Calculated properties

Compound  Case  Theory  Remark  Result
a-InZnO (In:Zn = 1:1)  O atom (bonded to 3 In and 1 Zn; 3.56 Å from the defect) at interstitial H (charge +1; as a hydroxyl; nearest metals In at 2.6 Å, In at 2.7 Å, In at 2.8 Å, Zn at 3.0 Å and In at 3.1 Å)  r2SCAN  not checked against measurements; a learned potential made the glass; without the cell's charged background, about 0.2 eV higher per unit of positive charge; with the core hole its sign may differ  ΔEB(O 1s, initial state) with respect to the pristine-film O average 0.63 eV; ΔEB(O 1s, initial state) with respect to the same site in the defect-free cell 0.17 eV
pristine (10-10) face of GaN  ordered monolayer of the sulfonic acid C6H6O3S (R-SO3H → RSO3* + H*, R = phenyl, H* on a surface anion), 3.04 molecules/nm², 1 per cell  rev-vdW-DF2  not checked against measurements  reaction energy per molecule relative to the uncoated surface and gas-phase molecules (negative = favorable) -3.98 eV; SAM formation energy per area vs the unfunctionalized surface and gas-phase precursor (favorable when negative) -12.1 eV/nm²
Al_Hf at the (110) twin boundary in monoclinic HfO2  q = -1, boundary area per solute 1.15 nm²  DD-PBE0  not checked against measurements; no finite-size charge correction  impurity segregation energy at the most favourable site with respect to a substitutional lattice site in bulk HfO2 (negative = exothermic) -0.43 eV
(CH3)3CNH2* decomposition to CH3C(CH2)(CH3)NH2* and H* on the (110) face of molybdenum carrying 2.3 acetylacetonate groups per square nanometer  1.75 nm² cell, acac: acetylacetonate  rev-vdW-DF2  the layer has a lower arrangement that the search missed  d(C–H) at the transition state for the bond being cleaved 1.53 angstrom; transition-state imaginary-mode wavenumber with immobile slab atoms, sign dropped 1136 cm-1; Bader charge on the adsorbate in the transition state (net) -0.28 e; ZPE(TS) − ZPE(reactant state) -0.19 eV